Calculated properties

Compound; Symmetry; Case; Method; Remark; Result
AlAsSeZn; R3m; (11-20) facet, 6.0 Å film; DFT-HSE06; -; surface energy 0.63 J/m2
Au₇Cu₂; P-31m; Pt incorporated on the Au sublattice (PtAu) (next to 6 Au and 6 Cu), 1 in 21; WC; doubtful; density of states within about 0.4 eV of the Fermi level 0.236 states/eV per atom
In₂SeTe; Cm; 2D sheet, 1 layer; rVV10; -; hole mass (harmonic mean over directions) 0.829 m_e
Cu₂Nb; I4/mmm; (100) facet, 5.4 Å film; DFT-HSE06; -; density of states within about 0.2 eV of the Fermi level 0.821 states/eV per atom
AgCaSr; C2/m; (110) facet, 16.1 Å film; DFT (LDA); -; density of states within about 0.2 eV of the Fermi level 0.648 states/eV per atom
CaINSr; R-3m; (11-20) facet, 9.6 Å film; MS0; doubtful: it includes the strain energy of another functional's geometry; surface energy 0.56 J/m2
Sc4BiSe3; Pmmm; neutral H interstitial, 32-atom cell; HISS; -; density of states within about 0.4 eV of the Fermi level 0.437 states/eV per atom
CuLaRuY; -; (110) surface slab, about 7 Å thick; rev-vdW-DF2; -; density of states within about 0.2 eV of the Fermi level 0.735 states/eV per atom
S₂SeTe₂Zn₅; Cm; I incorporated on the S sublattice (IS) (site 1 of 2), 1 in 6; DFT-r2SCAN; -; "calculated widest gap near the Fermi level 1.532 eV; calculated gap between filled and empty levels 0.000 eV"
Co₄GeHf₂Si₃; Amm2; -; DFT-HSE06; -; calculated band gap 0.00 eV
TiNi2Ga; P4/mmm; -; DFT-r2SCAN; -; "lattice constant a 3.022 Å; lattice constant c 5.577 Å"
L12 Co₃Ta; Pm-3m; Ca incorporated on the Ta sublattice (CaTa), 1 in 8; DFT-PBEsol; -; substitution energy 3.66 eV